First-principles data

crystal; space group; system; method; remark; result
amorphous In₂O₃ (a-In₂O₃); -; "In atom (bonded to 5 O; 3.02 Å from the defect) at an O vacancy (charge +2; the missing O was bonded to 4 In; nearest metals In at 2.1 Å, In at 2.1 Å, In at 2.6 Å, In at 3.0 Å and In at 3.5 Å)"; DFT (r2SCAN); "such values missed their lab check, which had only other elements; a learned potential made the glass"; "quadrupole coupling C_Q of ¹¹⁵In -371 MHz; field-gradient asymmetry η 0.41"
O vacancy in the near-interface region of SiO₂ on strained Si₀.₅Ge₀.₅(001) (matched to Si); -; 0.9 Å into the Si0.5Ge0.5 from interface 1, total charge 0, reaction: Si-Si + HF → Si-F + H-Si; hybrid DFT (HSE06); "one path at one site in one model; not checked against measurements"; reverse barrier 2.40 eV
clean TiN(100); -; "Si atom (in SiH2; bonded to 2 H, and to N of the surface) of the adsorbed product of the step SiH3* → SiH2* + H* (earlier: SiH3(NiPr2) dissociates at its bond to NiPr2), coverage = 0.86/nm2"; PBEsol ΔSCF on r²SCAN+rVV10 geometries; "not checked against measurements; the product may have lower forms"; core-level Si 2p3/2 binding-energy shift (relative to Si bonded to 3 H and N in gaseous SiH3(NiPr2), after adding the adsorbate-free surface's work function) -2.95 eV
HfSiO4; I41/amd; B on Si's site next to Si on Hf's site, in its lowest form at each charge; DFT (r2SCAN); "the pair may not be bound; not checked against measurements"; "lowest principal value of the elastic dipole (positive if it expands the crystal) (charge -3, Fermi level at the valence band top) 4.9 eV; middle principal value of the elastic dipole (positive if it expands the crystal) (charge -3, Fermi level at the valence band top) 10.2 eV; highest principal value of the elastic dipole (positive if it expands the crystal) (charge -3, Fermi level at the valence band top) 11.5 eV"
InAlP₂:C (P-4m2, [C] = 3.4×10²⁰ cm⁻³, 3.12% of In sites); -; ordered (non-random) alloy, ordered array of neutral dopants, undoped-host r2SCAN cell, site point group Cs, SOC off; LAK on r²SCAN geometries; "not checked against measurements; another form is close in energy, and other methods may prefer it; other states lie between the host-like edges"; theoretical change in the band gap on doping (between the host-like band edges) -0.001 eV
the reaction IrF6* + B* → IrF5* + BF* on Ir(211) precovered with 3.7 B per nm²; -; 1.09 nm² cell; rev-vdW-DF2; "this method missed its lab check on clean surfaces' barriers; the barrier may be too high, as the path starts above the reactants' lowest state; the clean surface's value is doubtful; it binds differently on the clean surface"; energy of the transition state less that on the clean surface, both relative to the gas -0.47 eV
rhombohedral LaAlO₃; R-3c; copper substitutional on aluminum, M_tot = 0 μ_B at q = +2, M_tot = 1 μ_B at q = +1; DD-r²SCAN + one-dimensional multiphonon theory with HSE06 coupling; "the spin is unsure; a lower electronic state was found; such values missed their lab check badly, and real capture can be far faster"; direct multiphonon capture cross-section at 300 K (hole capture at charge +1) 4.7e-18 cm²
Cu; Fm-3m; interstitial O paired with Ir substituting for Cu, 108-site supercell, pair separation 2.08 Å, 4 common host neighbors, O coordinated by 5 Cu; DFT (r2SCAN); not checked against measurements; binding energy (positive if they attract) -0.499 eV